Relaxed structures from a DFT study of these cases:
- (cyclopentadienyl)tris(dimethylamido)hafnium adsorbed on a full inhibitor layer of CF3COOH (bound by CF3COOH + OH* → C2O2F3* + H2O; 3.4 per nm²) on amorphous SiO2 with 4.1 OH per nm²
- the reaction [C2F3O2]* + HfCp(NMe2)3 → NMe2* + [C2F3O2]Hf(C5H5)(NMe2)2 (HfCp(NMe2)3 = (cyclopentadienyl)tris(dimethylamido)hafnium) at a full inhibitor layer of CF3COOH (bound by CF3COOH + OH* → C2O2F3* + H2O; 3.4 per nm²) on amorphous SiO2 with 4.1 OH per nm²
- the reaction O-H* + HfCp(NMe2)3 → O-Hf(C5H5)(NMe2)2* + HNMe2 (HfCp(NMe2)3 = (cyclopentadienyl)tris(dimethylamido)hafnium) at a full inhibitor layer of CF3COOH (bound by CF3COOH + OH* → C2O2F3* + H2O; 3.4 per nm²) on amorphous SiO2 with 4.1 OH per nm²
- (cyclopentadienyl)tris(dimethylamido)hafnium adsorbed on a full inhibitor layer of CF3COOH (bound by CF3COOH + OH* → C2O2F3* + H2O; 3.4 per nm²), less one molecule per cell, on amorphous SiO2 with 4.1 OH per nm²
- the reaction O-H* + HfCp(NMe2)3 → O-Hf(C5H5)(NMe2)2* + HNMe2 (HfCp(NMe2)3 = (cyclopentadienyl)tris(dimethylamido)hafnium) at a full inhibitor layer of CF3COOH (bound by CF3COOH + OH* → C2O2F3* + H2O; 3.4 per nm²), less one molecule per cell, on amorphous SiO2 with 4.1 OH per nm²
- the reaction [C2F3O2]* + HfCp(NMe2)3 → NMe2* + [C2F3O2]Hf(C5H5)(NMe2)2 (HfCp(NMe2)3 = (cyclopentadienyl)tris(dimethylamido)hafnium) at a full inhibitor layer of CF3COOH (bound by CF3COOH + OH* → C2O2F3* + H2O; 3.4 per nm²), less one molecule per cell, on amorphous SiO2 with 4.1 OH per nm²

They can include metastable forms and reference structures, such as a clean host or a free molecule. Learned potentials proposed many of the starting structures, and made any amorphous part.

A slab (C21F15H30HfN3O65Si29), relaxed in r2SCAN+rVV10 with the first 34 atoms held:
164
Lattice="12.0481 0 0 -0.1842 12.0409 0 0 0 30" pbc="T T F"
H 6.495 8.504 6
H 1.397 2.37 6.221
H 5.891 4.253 6.189
H 11.44 11.547 6.236
O 0.269 11.591 6.618
O 0.771 2.226 6.933
O 8.161 3.645 7.092
H 10.633 4.226 7.212
Si 6.606 3.958 7.436
Si 6.571 8.685 7.449
Si 0.771 0.764 7.654
O 7.192 10.182 7.744
H 2.94 4.14 7.884
Si 9.444 3.98 8.027
O 5.941 2.668 8.148
O 7.549 7.546 8.092
O 5.076 8.57 8.086
O 2.237 0.405 8.21
O 6.488 5.182 8.481
O 9.145 0.083 8.704
O 11.695 0.874 8.784
O 9.067 5.368 8.81
O 3.884 10.753 8.875
O 9.703 2.679 8.951
Si 7.654 6.183 8.968
Si 7.948 10.878 9.001
Si 3.326 0.06 9.346
Si 10.2 1.178 9.301
Si 4.285 9.267 9.312
O 8.806 9.659 9.647
O 2.968 8.441 9.835
O 6.863 11.426 10.101
O 5.329 9.28 10.562
O 2.308 11.819 10.685
Si 3.01 4.299 9.328
O 2.997 5.892 9.471
O 4.475 1.164 9.662
Si 5.356 2.519 9.659
O 4.382 3.751 9.988
O 1.804 3.572 10.133
O 7.319 6.45 10.527
Si 2.845 7.025 10.584
O 6.549 2.644 10.775
O 10.324 1.083 10.903
Si 9.207 9.47 11.216
O 1.409 6.793 11.302
O 10.69 10.002 11.482
O 11.756 3.258 11.563
O 4.135 7.032 11.579
Si 1.336 3.308 11.665
O 9.008 7.96 11.735
Si 7.111 11.471 11.711
O 9.063 3.169 11.825
Si 10.488 2.338 11.908
Si 4.959 8.405 11.924
Si 7.593 2.443 11.986
Si 7.651 7.101 11.966
Si 2.006 0.285 12.139
O 7.915 0.87 12.072
O 8.2 10.371 12.094
O 1.985 1.92 12.215
O 0.306 11.832 12.297
O 6.404 7.99 12.506
O 1.756 4.574 12.61
Si 1.208 6.111 12.771
Si 11.441 10.607 12.779
O 5.889 11.259 12.753
O 3.975 9.246 12.88
O 7.917 5.969 13.08
O 2.762 11.592 13.228
O 0.278 9.377 13.315
O 10.721 1.823 13.411
O 11.758 6.038 13.393
O 7.091 2.842 13.482
H 9.276 3.865 13.594
O 1.941 7.201 13.738
O 10.375 11.256 13.85
Si 3.339 10.27 13.968
Si 10.243 0.688 14.44
Si 1.136 8.486 14.372
Si 5.875 11.37 14.387
O 9.23 4.207 14.497
Si 8.62 5.7 14.503
H 0.159 3.727 14.662
O 6.138 0.864 14.83
O 8.717 1.042 14.832
Si 7.349 1.918 14.804
Si 11.351 6.455 14.945
O 9.749 6.785 14.864
O 2.266 9.503 14.908
O 4.532 10.727 14.945
O 7.205 10.556 14.972
O 1.112 0.479 15.213
F 2.668 4.811 15.373
O 0.043 7.858 15.379
O 6.906 7.848 15.61
C 11.981 3.859 15.72
F 4.325 6.154 15.744
F 9.402 9.344 15.721
O 7.552 5.701 15.792
O 11.042 0.856 15.883
H 11.093 3.279 15.968
N 11.784 5.259 16.034
C 0.297 0.712 16.061
O 7.167 2.762 16.196
F 4.498 4.044 16.22
C 3.668 5.084 16.226
C 7.038 6.839 16.239
H 0.783 3.475 16.297
C 7.373 10.502 16.297
C 8.742 9.924 16.713
O 6.62 10.927 17.122
F 9.491 10.945 17.173
C 7.955 2.844 17.271
O 9.144 2.92 17.284
C 11.457 5.481 17.438
C 0.664 0.836 17.556
C 3.104 5.369 17.637
F 1.924 1.228 17.698
H 10.474 5.069 17.7
H 11.474 6.545 17.678
C 6.676 6.733 17.734
F 8.603 9.047 17.709
O 2.756 6.54 17.923
F 5.896 5.665 17.972
H 1.301 8.286 18.047
H 0.146 4.98 18.074
F 6.041 7.823 18.135
F 0.338 11.668 18.128
F 11.914 1.695 18.191
F 5.846 2.914 18.442
O 2.997 4.427 18.458
F 7.792 6.578 18.457
C 7.158 2.773 18.597
H 11.794 8.735 18.772
C 0.808 8.539 18.983
F 7.393 1.576 19.15
F 7.595 3.717 19.439
H 1.236 9.481 19.355
N 0.954 7.477 19.959
H 10.806 3.93 20.069
Hf 2.172 5.855 20.051
H 5.245 4.833 20.214
H 4.889 7.504 20.156
H 11.074 5.664 20.302
H 0.425 2.393 20.472
N 0.747 4.474 20.507
H 2.115 2.866 20.589
C 11.365 4.675 20.652
C 4.582 5.402 20.846
C 4.392 6.806 20.81
C 1.107 3.125 20.918
H 11.246 7.977 21.023
C 0.275 7.839 21.192
H 0.664 8.78 21.611
H 11.045 4.571 21.701
C 3.72 4.868 21.822
C 3.415 7.138 21.778
H 1.054 3 22.01
H 0.38 7.06 21.953
H 3.048 8.131 21.991
H 3.623 3.826 22.083
C 2.986 5.937 22.395
H 2.246 5.849 23.176

A slab (C10F12H13NO63Si29), relaxed in r2SCAN+rVV10 with the first 34 atoms held:
128
Lattice="12.0481 0 0 -0.1842 12.0409 0 0 0 30" pbc="T T F"
H 6.495 8.504 6
H 1.397 2.37 6.221
H 5.891 4.253 6.189
H 11.44 11.547 6.235
O 0.269 11.591 6.618
O 0.771 2.226 6.933
O 8.161 3.645 7.092
H 10.633 4.226 7.212
Si 6.606 3.958 7.436
Si 6.571 8.685 7.449
Si 0.771 0.764 7.654
O 7.192 10.182 7.744
H 2.94 4.14 7.884
Si 9.444 3.98 8.027
O 5.941 2.668 8.148
O 7.549 7.546 8.092
O 5.076 8.57 8.086
O 2.237 0.405 8.21
O 6.488 5.182 8.481
O 9.145 0.083 8.704
O 11.695 0.874 8.784
O 9.067 5.368 8.81
O 3.884 10.753 8.875
O 9.703 2.679 8.951
Si 7.654 6.183 8.968
Si 7.948 10.878 9.001
Si 3.326 0.06 9.346
Si 10.2 1.178 9.301
Si 4.285 9.267 9.312
O 8.806 9.659 9.647
O 2.968 8.441 9.835
O 6.863 11.426 10.101
O 5.329 9.28 10.562
O 2.308 11.819 10.685
Si 3.01 4.304 9.331
O 2.991 5.896 9.481
O 4.471 1.167 9.664
Si 5.356 2.521 9.659
O 4.384 3.755 9.987
O 1.81 3.58 10.148
O 7.331 6.45 10.525
Si 2.834 7.029 10.595
O 6.547 2.64 10.775
O 10.332 1.088 10.903
Si 9.217 9.487 11.212
O 1.397 6.792 11.312
O 10.698 10.033 11.465
O 11.754 3.259 11.56
O 4.127 7.036 11.589
Si 1.331 3.315 11.676
O 9.036 7.974 11.722
Si 7.115 11.479 11.711
O 9.061 3.178 11.824
Si 10.484 2.344 11.907
Si 4.975 8.397 11.919
Si 7.597 2.443 11.982
Si 7.69 7.103 11.955
Si 2.012 0.288 12.141
O 7.938 0.874 12.058
O 8.188 10.362 12.09
O 1.988 1.924 12.223
O 0.314 11.851 12.359
O 6.418 7.961 12.496
O 1.722 4.578 12.637
Si 1.164 6.116 12.784
Si 11.431 10.612 12.788
O 5.89 11.306 12.757
O 4.01 9.263 12.871
O 8.02 5.976 13.05
O 0.267 9.372 13.304
O 2.749 11.603 13.257
O 10.716 1.84 13.415
O 11.707 6.056 13.406
O 7.086 2.835 13.476
H 9.27 3.824 13.669
O 1.905 7.19 13.756
O 10.311 11.267 13.793
Si 3.355 10.264 13.965
Si 10.232 0.687 14.426
Si 1.119 8.498 14.381
Si 5.88 11.396 14.394
Si 8.612 5.69 14.522
H -0.042 3.705 14.647
O 9.214 4.189 14.562
O 8.715 1.056 14.829
Si 7.353 1.935 14.816
O 6.141 0.881 14.875
O 2.3 9.469 14.885
O 7.215 10.571 14.945
O 4.537 10.745 14.944
Si 11.369 6.449 14.991
O 9.749 6.707 15.011
O 0.021 7.882 15.391
O 6.802 7.866 15.379
O 7.305 5.684 15.572
F 9.414 9.343 15.61
C 0.103 3.88 15.712
C 6.526 6.749 15.712
O 11.103 0.851 15.822
O 0.283 11.126 15.819
H 1.115 3.556 15.981
F 4.736 5.198 16.017
N -0.069 5.285 16.029
F 4.256 7.309 15.973
O 7.172 2.836 16.175
C 12.027 0.045 16.336
H 11.43 3.267 16.257
C 7.376 10.434 16.265
C 5.163 6.415 16.363
C 8.727 9.794 16.647
O 6.622 10.815 17.111
O 9.178 2.78 17.23
C 8.018 3.054 17.187
F 9.47 10.755 17.249
F 1.492 1.362 17.544
C 0.068 5.563 17.455
F 8.552 8.808 17.523
C 0.441 0.54 17.726
F 5.272 6.472 17.694
H -0.065 6.625 17.657
H 1.065 5.272 17.802
H 11.376 4.999 18.034
F 5.999 3.758 18.284
F 11.54 1.21 18.372
C 7.325 3.754 18.38
F 7.754 5.026 18.444
F 0.65 11.555 18.471
F 7.67 3.142 19.511

A slab (C19F12H31HfN3O64Si29), relaxed in r2SCAN+rVV10 with the first 34 atoms held:
159
Lattice="12.0481 0 0 -0.1842 12.0409 0 0 0 30" pbc="T T F"
H 6.495 8.504 6
H 1.397 2.37 6.221
H 5.891 4.253 6.189
H 11.44 11.547 6.236
O 0.269 11.591 6.618
O 0.771 2.226 6.933
O 8.161 3.645 7.092
H 10.633 4.226 7.212
Si 6.606 3.958 7.436
Si 6.571 8.685 7.449
Si 0.771 0.764 7.654
O 7.192 10.182 7.744
H 2.94 4.14 7.884
Si 9.444 3.98 8.027
O 5.941 2.668 8.148
O 7.549 7.546 8.092
O 5.076 8.57 8.086
O 2.237 0.405 8.21
O 6.488 5.182 8.481
O 9.145 0.083 8.704
O 11.695 0.874 8.784
O 9.067 5.368 8.81
O 3.884 10.753 8.875
O 9.703 2.679 8.951
Si 7.654 6.183 8.968
Si 7.948 10.878 9.001
Si 3.326 0.06 9.346
Si 10.2 1.178 9.301
Si 4.285 9.267 9.312
O 8.806 9.659 9.647
O 2.968 8.441 9.835
O 6.863 11.426 10.101
O 5.329 9.28 10.562
O 2.308 11.819 10.685
Si 3.008 4.303 9.329
O 3.013 5.899 9.457
O 4.472 1.164 9.656
Si 5.354 2.517 9.658
O 4.376 3.748 9.988
O 1.795 3.613 10.153
O 7.315 6.454 10.519
Si 2.847 7.022 10.577
O 6.54 2.629 10.772
O 10.337 1.107 10.908
Si 9.19 9.488 11.218
O 1.409 6.769 11.294
O 10.67 10.028 11.488
O 11.743 3.285 11.574
O 4.134 7.031 11.578
Si 1.317 3.321 11.677
O 9.016 7.971 11.737
Si 7.091 11.49 11.714
O 9.043 3.183 11.763
Si 10.46 2.376 11.921
Si 7.681 7.08 11.95
Si 4.974 8.393 11.92
Si 7.601 2.458 11.976
Si 2.008 0.298 12.136
O 7.92 0.877 12.094
O 8.165 10.364 12.092
O 1.982 1.93 12.2
O 0.313 11.832 12.312
O 6.412 7.932 12.519
O 1.729 4.576 12.652
O 5.841 11.3 12.719
Si 1.209 6.117 12.777
Si 11.411 10.64 12.784
O 4.008 9.233 12.897
O 8.028 5.914 13.012
O 2.767 11.598 13.218
O 10.718 1.845 13.42
O 11.742 6.079 13.41
O 0.212 9.392 13.355
O 7.071 2.868 13.463
O 1.932 7.249 13.699
O 10.349 11.286 13.856
Si 3.372 10.29 13.957
Si 1.145 8.522 14.353
Si 5.931 11.342 14.375
Si 10.231 0.723 14.457
Si 8.575 5.67 14.497
F 4.606 5.649 14.635
O 9.214 4.21 14.678
O 6.163 0.847 14.822
Si 7.328 1.936 14.771
O 8.739 1.151 14.89
Si 11.283 6.556 14.899
O 9.687 6.788 14.907
O 2.27 9.536 14.887
O 7.228 10.591 14.94
O 4.551 10.745 14.941
O 1.105 0.803 15.067
H 7.165 9.658 15.186
O 0.079 7.849 15.394
O 7.246 5.762 15.506
O 6.699 7.946 15.514
H 9.41 3.92 15.595
C 6.408 6.789 15.596
O 1.713 5.163 15.748
C 4.952 6.297 15.756
O 11.063 0.787 15.91
F 4.128 7.323 15.929
C 0.335 0.671 15.977
H 9.45 9.942 16.042
O 11.538 5.38 16.062
O 7.079 2.818 16.15
C 0.718 4.975 16.384
F 4.833 5.459 16.788
H 9.929 8.523 16.973
C 9.738 9.591 17.044
C 7.836 3.007 17.216
O 9 3.307 17.222
H 8.067 11.696 17.157
H 8.937 6.64 17.328
H 4.546 9.499 17.263
H 10.689 10.083 17.299
F 1.018 11.004 17.321
C 0.862 0.264 17.375
F -0.033 3.076 17.554
H 5.955 10.501 17.614
F 1.955 0.964 17.671
C 0.693 4.198 17.715
N 8.718 9.877 18.025
F 1.919 3.866 18.089
C 5.158 9.914 18.073
C 8.485 11.313 18.101
H 9.416 11.861 18.3
F 12.019 0.421 18.35
C 8.742 6.653 18.388
F 6.595 1.511 18.541
C 7.02 2.782 18.513
F 5.942 3.571 18.539
H 6.657 5.877 18.531
H 4.047 7.569 18.637
H 4.517 10.601 18.646
F 0.125 4.927 18.677
N 5.701 8.864 18.919
H 7.782 11.547 18.902
C 7.546 6.248 19.018
H 10.627 7.505 19.217
C 9.634 7.114 19.386
C 4.63 8.043 19.442
Hf 7.684 8.759 19.391
F 7.76 3.013 19.584
H 3.922 8.644 20.033
H 5.011 7.254 20.092
C 7.692 6.468 20.407
C 8.987 6.999 20.634
N 7.727 9.991 21.019
H 9.83 10.011 20.951
H 6.952 6.265 21.168
H 5.675 10.219 21.363
H 9.104 11.506 21.548
H 9.395 7.28 21.593
C 9.006 10.409 21.552
C 6.63 10.54 21.781
H 6.65 11.642 21.775
H 9.155 10.074 22.591
H 6.665 10.228 22.837

A slab (C19F12H31HfN3O64Si29), relaxed in r2SCAN+rVV10 with the first 34 atoms held:
159
Lattice="12.0481 0 0 -0.1842 12.0409 0 0 0 30" pbc="T T F"
H 6.495 8.504 6
H 1.397 2.37 6.221
H 5.891 4.253 6.189
H 11.44 11.547 6.236
O 0.269 11.591 6.618
O 0.771 2.226 6.933
O 8.161 3.645 7.092
H 10.633 4.226 7.212
Si 6.606 3.958 7.436
Si 6.571 8.685 7.449
Si 0.771 0.764 7.654
O 7.192 10.182 7.744
H 2.94 4.14 7.884
Si 9.444 3.98 8.027
O 5.941 2.668 8.148
O 7.549 7.546 8.092
O 5.076 8.57 8.086
O 2.237 0.405 8.21
O 6.488 5.182 8.481
O 9.145 0.083 8.704
O 11.695 0.874 8.784
O 9.067 5.368 8.81
O 3.884 10.753 8.875
O 9.703 2.679 8.951
Si 7.654 6.183 8.968
Si 7.948 10.878 9.001
Si 3.326 0.06 9.346
Si 10.2 1.178 9.301
Si 4.285 9.267 9.312
O 8.806 9.659 9.647
O 2.968 8.441 9.835
O 6.863 11.426 10.101
O 5.329 9.28 10.562
O 2.308 11.819 10.685
Si 3.007 4.302 9.331
O 2.99 5.896 9.472
O 4.468 1.168 9.658
Si 5.353 2.52 9.658
O 4.381 3.756 9.984
O 1.805 3.588 10.153
O 7.314 6.455 10.517
Si 2.838 7.026 10.587
O 6.536 2.631 10.774
O 10.333 1.104 10.905
Si 9.197 9.492 11.219
O 1.404 6.782 11.315
O 10.673 10.034 11.506
O 11.74 3.285 11.556
O 4.132 7.033 11.581
Si 1.313 3.313 11.675
O 9.022 7.973 11.731
Si 7.091 11.489 11.715
O 9.04 3.182 11.764
Si 10.458 2.378 11.908
Si 7.687 7.084 11.944
Si 4.976 8.394 11.92
Si 7.598 2.458 11.977
Si 2.01 0.285 12.14
O 7.918 0.879 12.09
O 8.162 10.362 12.092
O 1.969 1.921 12.217
O 0.314 11.83 12.331
O 6.417 7.935 12.51
O 1.719 4.57 12.647
O 5.847 11.305 12.73
Si 1.198 6.109 12.791
Si 11.418 10.632 12.812
O 4.016 9.24 12.896
O 8.037 5.916 13.001
O 2.773 11.598 13.231
O 10.738 1.834 13.398
O 11.734 6.071 13.432
O 0.229 9.377 13.351
O 7.063 2.865 13.465
O 1.929 7.218 13.732
O 10.328 11.274 13.863
Si 3.377 10.283 13.97
Si 10.231 0.723 14.435
Si 1.151 8.512 14.365
Si 5.938 11.342 14.386
Si 8.589 5.663 14.483
O 9.248 4.208 14.631
F 4.553 5.669 14.571
O 6.17 0.844 14.848
Si 7.332 1.936 14.772
O 8.74 1.15 14.86
Si 11.275 6.558 14.923
O 9.678 6.79 14.918
O 2.298 9.5 14.892
H 7.223 9.633 15.044
O 7.24 10.595 14.958
O 4.563 10.736 14.952
O 0.741 11.891 15.308
O 0.07 7.859 15.403
O 6.675 7.887 15.394
H 9.477 3.901 15.533
O 7.239 5.711 15.474
C 6.393 6.729 15.533
C 4.936 6.245 15.721
O 11.079 0.947 15.859
O 1.724 5.12 15.898
F 4.135 7.27 15.978
C 0.266 0.51 16.061
O 11.546 5.422 16.111
O 7.118 2.816 16.164
H 9.672 10.172 16.387
C 0.734 5.165 16.564
F 4.839 5.35 16.701
F 1.404 2.237 17.14
O 9.097 3.279 17.148
C 7.918 3.042 17.189
H 5.783 9.345 17.206
H 8.087 12.011 17.238
C 0.854 1.031 17.39
C 9.948 10.013 17.443
H 8.334 7.401 17.46
H 10.213 8.963 17.572
H 10.862 10.602 17.635
F 1.806 0.219 17.826
H 9.694 6.369 17.917
C 0.723 5.021 18.101
C 8.539 11.786 18.219
H 9.605 0.39 18.337
F 11.985 1.181 18.343
H 8.041 5.873 18.319
C 8.713 6.744 18.251
C 5.7 9.256 18.278
N 8.887 10.387 18.347
C 7.134 3.012 18.524
F 11.817 4.186 18.513
F 6.355 1.928 18.587
F 6.346 4.092 18.612
F 1.897 4.605 18.551
F 0.472 6.237 18.621
H 5.775 7.049 18.635
H 5.526 11.378 18.923
H 8.008 0.035 18.993
C 5.691 8.054 19.025
C 5.568 10.332 19.187
N 8.82 7.456 19.502
F 7.97 3.005 19.552
Hf 7.842 9.232 19.67
H 10.398 6.275 20.259
C 5.55 8.39 20.394
C 9.396 6.628 20.54
C 5.474 9.798 20.491
H 8.783 5.735 20.737
H 10.164 10.829 20.657
H 5.517 7.688 21.214
H 5.371 10.368 21.402
H 9.482 7.195 21.468
N 8.486 9.872 21.495
C 9.703 10.658 21.63
H 9.5 11.636 22.092
H 10.436 10.145 22.269
H 6.993 9.045 22.729
C 7.887 9.664 22.796
H 7.608 10.617 23.273
H 8.588 9.16 23.477

A slab (C19F12H31HfN3O64Si29), relaxed in r2SCAN+rVV10 with the first 34 atoms held:
159
Lattice="12.0481 0 0 -0.1842 12.0409 0 0 0 30" pbc="T T F"
H 6.495 8.504 6
H 1.397 2.37 6.221
H 5.891 4.253 6.189
H 11.44 11.547 6.236
O 0.269 11.591 6.618
O 0.771 2.226 6.933
O 8.161 3.645 7.092
H 10.633 4.226 7.212
Si 6.606 3.958 7.436
Si 6.571 8.685 7.449
Si 0.771 0.764 7.654
O 7.192 10.182 7.744
H 2.94 4.14 7.884
Si 9.444 3.98 8.027
O 5.941 2.668 8.148
O 7.549 7.546 8.092
O 5.076 8.57 8.086
O 2.237 0.405 8.21
O 6.488 5.182 8.481
O 9.145 0.083 8.704
O 11.695 0.874 8.784
O 9.067 5.368 8.81
O 3.884 10.753 8.875
O 9.703 2.679 8.951
Si 7.654 6.183 8.968
Si 7.948 10.878 9.001
Si 3.326 0.06 9.346
Si 10.2 1.178 9.301
Si 4.285 9.267 9.312
O 8.806 9.659 9.647
O 2.968 8.441 9.835
O 6.863 11.426 10.101
O 5.329 9.28 10.562
O 2.308 11.819 10.685
Si 3.009 4.306 9.332
O 3.002 5.9 9.474
O 4.468 1.167 9.66
Si 5.356 2.519 9.66
O 4.381 3.753 9.985
O 1.804 3.603 10.159
O 7.325 6.455 10.523
Si 2.841 7.027 10.591
O 6.537 2.629 10.779
O 10.348 1.107 10.902
Si 9.204 9.488 11.211
O 1.411 6.776 11.323
O 10.693 10.028 11.449
O 11.746 3.298 11.572
O 4.133 7.04 11.588
O 9.048 3.187 11.748
Si 1.319 3.332 11.684
O 9.028 7.974 11.736
Si 7.105 11.49 11.713
Si 10.465 2.383 11.907
Si 4.98 8.399 11.923
Si 7.61 2.46 11.976
Si 7.693 7.082 11.955
Si 2.017 0.303 12.134
O 7.934 0.88 12.085
O 8.182 10.368 12.085
O 1.974 1.934 12.216
O 0.326 11.842 12.367
O 6.419 7.934 12.519
O 1.742 4.579 12.659
O 5.866 11.302 12.732
Si 1.224 6.12 12.811
Si 11.416 10.621 12.764
O 4.013 9.26 12.886
O 8.052 5.926 13.024
O 2.777 11.64 13.244
O 0.241 9.38 13.308
O 10.729 1.814 13.386
O 7.103 2.867 13.47
O 11.772 6.073 13.474
O 1.959 7.257 13.72
O 10.308 11.241 13.799
Si 3.391 10.311 13.956
Si 1.164 8.541 14.343
Si 10.242 0.683 14.408
Si 5.96 11.349 14.39
Si 8.617 5.67 14.503
O 9.269 4.21 14.64
F 4.647 5.732 14.648
O 6.192 0.856 14.833
Si 7.368 1.936 14.779
O 8.771 1.13 14.884
O 9.71 6.793 14.934
O 2.278 9.567 14.876
O 4.572 10.754 14.942
Si 11.31 6.585 14.955
O 7.254 10.604 14.963
H 7.199 9.67 15.21
O 0.089 7.91 15.391
H 9.611 3.918 15.506
O 7.281 5.744 15.509
O 6.84 7.95 15.534
C 6.491 6.807 15.608
O 11.249 0.663 15.734
O 1.743 5.272 15.844
C 5.01 6.389 15.759
O 11.997 2.787 15.872
F 4.238 7.462 15.891
H 9.615 9.863 16.09
C 0.009 1.626 16.153
O 7.153 2.82 16.158
O 11.578 5.513 16.199
F 1.737 0.032 16.419
C 0.785 5.214 16.557
F 4.835 5.587 16.809
C 1.107 1.028 17.063
H 10.073 8.498 17.112
C 9.91 9.573 17.111
C 7.931 2.976 17.219
O 9.112 3.193 17.217
H 8.415 11.808 17.191
H 4.738 9.965 17.336
H 10.879 10.058 17.313
F 2.001 1.951 17.388
H 9.011 6.635 17.434
H 6.193 10.806 17.879
C 0.875 4.916 18.068
N 8.917 9.954 18.09
C 8.811 11.404 18.137
F 0.568 0.53 18.18
C 5.342 10.21 18.219
H 9.795 11.868 18.306
F 2.095 4.513 18.395
H 4.019 7.952 18.398
C 7.101 2.825 18.517
F 6.035 3.632 18.495
F -0.013 4.009 18.469
H 6.628 6.005 18.506
C 8.75 6.686 18.479
F 6.656 1.562 18.598
F 0.624 6.067 18.724
N 5.782 9.006 18.906
H 4.726 10.848 18.873
H 8.15 11.719 18.945
C 7.499 6.35 19.04
C 4.638 8.199 19.272
H 10.615 7.471 19.413
Hf 7.758 8.862 19.397
C 9.598 7.128 19.524
F 7.833 3.094 19.585
H 4.943 7.266 19.746
H 3.984 8.733 19.979
C 7.569 6.585 20.433
C 8.869 7.063 20.732
N 7.775 10.132 20.991
H 9.878 10.169 20.95
H 6.771 6.437 21.146
H 5.718 10.331 21.317
C 9.045 10.538 21.557
H 9.134 11.634 21.599
H 9.23 7.341 21.711
C 6.665 10.634 21.767
H 6.681 11.734 21.822
H 9.183 10.162 22.583
H 6.684 10.264 22.805

A slab (C8F12H8O64Si29), relaxed in r2SCAN+rVV10 with the first 34 atoms held:
121
Lattice="12.0481 0 0 -0.1842 12.0409 0 0 0 27.5" pbc="T T F"
H 6.495 8.504 6
H 1.397 2.37 6.221
H 5.891 4.253 6.189
H 11.44 11.547 6.235
O 0.269 11.591 6.618
O 0.771 2.226 6.933
O 8.161 3.645 7.092
H 10.633 4.226 7.212
Si 6.606 3.958 7.436
Si 6.571 8.685 7.449
Si 0.771 0.764 7.654
O 7.192 10.182 7.743
H 2.94 4.14 7.884
Si 9.444 3.98 8.027
O 5.941 2.668 8.148
O 7.549 7.546 8.092
O 5.076 8.57 8.086
O 2.237 0.405 8.21
O 6.488 5.182 8.481
O 9.145 0.083 8.704
O 11.695 0.874 8.784
O 9.067 5.368 8.81
O 3.884 10.753 8.875
O 9.703 2.679 8.951
Si 7.654 6.183 8.968
Si 7.948 10.878 9
Si 3.326 0.06 9.347
Si 10.2 1.178 9.301
Si 4.285 9.267 9.312
O 8.806 9.659 9.647
O 2.968 8.441 9.835
O 6.863 11.426 10.101
O 5.329 9.28 10.562
O 2.308 11.819 10.685
Si 3.004 4.299 9.33
O 3.001 5.894 9.462
O 4.472 1.164 9.658
Si 5.354 2.519 9.658
O 4.375 3.749 9.987
O 1.795 3.594 10.151
O 7.317 6.455 10.519
Si 2.847 7.021 10.578
O 6.539 2.638 10.774
O 10.339 1.103 10.908
Si 9.202 9.49 11.213
O 1.412 6.773 11.302
O 10.688 10.018 11.471
O 11.744 3.278 11.586
O 4.139 7.029 11.573
Si 1.319 3.312 11.678
O 9.024 7.975 11.732
Si 7.094 11.485 11.715
O 9.046 3.173 11.775
Si 10.463 2.365 11.929
Si 7.686 7.089 11.947
Si 4.975 8.393 11.92
Si 7.599 2.457 11.978
Si 2.018 0.288 12.142
O 7.914 0.877 12.086
O 8.181 10.371 12.089
O 1.978 1.921 12.212
O 0.329 11.811 12.329
O 6.417 7.941 12.514
O 1.741 4.571 12.642
O 5.855 11.289 12.734
Si 1.223 6.111 12.782
Si 11.424 10.611 12.779
O 4.008 9.231 12.897
O 8.043 5.934 13.014
O 2.79 11.601 13.223
O 10.734 1.811 13.421
O 11.757 6.07 13.42
O 0.214 9.358 13.353
O 7.06 2.858 13.467
O 1.951 7.24 13.705
O 10.345 11.243 13.84
Si 3.379 10.286 13.964
Si 10.217 0.679 14.433
Si 1.157 8.508 14.359
Si 5.939 11.331 14.392
F 4.623 5.733 14.471
Si 8.614 5.655 14.483
O 9.268 4.196 14.579
O 6.155 0.838 14.845
O 8.723 1.112 14.841
Si 7.328 1.918 14.766
Si 11.311 6.534 14.918
O 9.715 6.761 14.945
O 2.271 9.535 14.887
O 7.238 10.585 14.964
O 4.563 10.721 14.953
H 7.194 9.631 15.105
O 1.07 0.505 15.236
O 0.102 7.83 15.41
H 9.504 3.864 15.472
O 7.283 5.701 15.497
O 6.711 7.878 15.48
O 1.746 5.092 15.629
C 6.43 6.717 15.564
C 4.969 6.222 15.673
O 10.98 0.717 15.915
F 4.157 7.226 15.978
C 0.22 0.448 16.079
O 11.592 5.333 16.055
O 7.15 2.789 16.171
C 0.775 4.884 16.297
F 4.838 5.258 16.58
O 9.166 3.28 17.064
C 7.987 3.048 17.154
F 0.065 2.914 17.377
F 0.354 10.636 17.456
C 0.352 11.983 17.504
C 0.805 4.021 17.574
F 1.74 0.352 17.889
F 2.044 3.656 17.864
F 11.685 0.323 18.407
C 7.262 3.054 18.519
F 6.366 4.047 18.55
F 0.29 4.687 18.609
F 6.624 1.895 18.7
F 8.129 3.229 19.506
